First-principles data

vdW-DF2 run on hexafluorobutadiene adsorbed on bare Ti(0001), coverage 0.84 per nm², intact (remark: at best metastable, as a reacted form is lower in r2SCAN+rVV10) finished: d_min(F_ads-Ti_surf) = 2.29 angstrom
rev-vdW-DF2 run on BF3 adsorbed on bare C54-TiSi2(001), coverage 0.64 per nm², intact (remark: the thin slab distorts; the surface is metastable, as it has a lower form) finished: d_min(F_ads-Ti_surf) = 2.21 angstrom
vdW-DF2 run on XeF2 on TiN(111) with surface NH groups at full coverage in the next nitrogen lattice positions, coverage 1.08 per nm², reacted: split into Xe (unbound) and 2 × F (on Ti), 2 Xe-F bonds opened (remark: an idealized termination) finished: d_min(F_ads-Ti_surf) = 1.88 angstrom
r2SCAN+rVV10 run on SF6 on the clean rutile TiO2(110) surface, coverage 0.87 per nm², intact finished: d_min(F_ads-Ti_surf) = 2.61 angstrom, largest Δd(S-F) on adsorption = 0.030 angstrom